Computed values

1. OOH adsorbate on Rh(111): r2SCAN+rVV10//rev-vdW-DF2 (remark: the same calculation in rev-vdW-DF2 missed its lab check; a bond is so stretched that an adsorbate may be little more than its pieces; some starts fell apart, so it may be short-lived; the slab's lower magnetic state isn't used) ΔEf [H2O(g)/H2(g) reference] 3.22 eV
2. SiCl(ads) on CoSi2(111) with Si termination and a precoverage of 16.1 Si/nm², 1.12 nm² cell: optB88-vdW//rev-vdW-DF2 (remark: the same calculation in rev-vdW-DF2 missed its lab check on clean surfaces) formation energy relative to SiH4(g), HCl(g) and H2(g) -0.78 eV, adsorption energy relative to that on the clean surface (positive = destabilized) 0.50 eV
3. F on O's site in amorphous In-Zn oxide (In:Zn = 2:1), at an O site originally bonded to Zn at 1.89 Å, Zn at 1.98 Å, In at 2.15 Å, In at 2.18 Å, Fermi level at the conduction band minimum, against ½F2 and ½O2: HISS (remark: a learned potential made the glass; not checked against measurements; one site in one model) defect formation energy, q = +1 -0.76 eV, defect formation energy, q = -1 1.16 eV
4. Ru(ads) on Ru(0001) (C precoverage: 3.9 atoms per nm²), 1.02 nm² cell: r2SCAN+rVV10//rev-vdW-DF2 (remark: the same calculation in rev-vdW-DF2 missed its lab check on clean surfaces; the search may have missed a lower arrangement of the layer) formation energy relative to Ru(s) 1.64 eV, adsorption energy relative to that on the clean surface (positive = destabilized) 0.26 eV